Calculated properties

CH2CHC* → CHCHC* + H* on C49 TiSi2(021) (Si-terminated, a < c < b setting) / harmonic transition-state theory on rev-vdW-DF2 (remark: this method missed its lab check on barriers) / log10 of the forward rate constant in s⁻¹ at 200 °C 4.7 / log10 of the forward rate constant in s⁻¹ at 300 °C 6.1 / log10 of the forward rate constant in s⁻¹ at 400 °C 7.2 / log10 of the reverse rate constant in s⁻¹ at 300 °C, per site at unit coverages 3.3
H-elimination step cyclo[CH2CH2CH2CH2CH2CH]* → cyclo[CH2CH2CH2CH2CHCH]* + H* on an Ru(10-11) slab / harmonic transition-state theory on optB88-vdW//rev-vdW-DF2 (remark: the same calculation in rev-vdW-DF2 missed its lab check on barriers) / log10 of the forward rate constant in s⁻¹ at 200 °C 10.6 / log10 of the forward rate constant in s⁻¹ at 300 °C 11.2 / log10 of the forward rate constant in s⁻¹ at 400 °C 11.5 / log10 of the reverse rate constant in s⁻¹ at 300 °C, per site at unit coverages 5.7
the reaction H2* → 2 H* on Al-terminated RuAl(100) precovered with 1.9 tmm per nm², 1.07 nm² cell, tmm: trimethylenemethane / harmonic transition-state theory on r2SCAN+rVV10//rev-vdW-DF2 (remark: the same calculation in rev-vdW-DF2 missed its lab check on clean surfaces' barriers) / log10 of the forward rate constant in s⁻¹ at 200 °C 2.7 / log10 of the forward rate constant in s⁻¹ at 300 °C 3.9 / log10 of the forward rate constant in s⁻¹ at 400 °C 4.8 / log10 of the reverse rate constant in s⁻¹ at 300 °C, per site at unit coverages 5.1 / log10 of the unblocked reaction probability per gas-surface encounter at 300 °C (no blocking by the layer) -7.8
the reaction MoF4* → MoF3* + F* on Mo(110) / harmonic transition-state theory on optB88-vdW//rev-vdW-DF2 (remark: the same calculation in rev-vdW-DF2 missed its lab check on barriers) / log10 of the forward rate constant in s⁻¹ at 200 °C 7.7 / log10 of the forward rate constant in s⁻¹ at 300 °C 8.6 / log10 of the forward rate constant in s⁻¹ at 400 °C 9.2 / log10 of the reverse rate constant in s⁻¹ at 300 °C, per site at unit coverages 7.5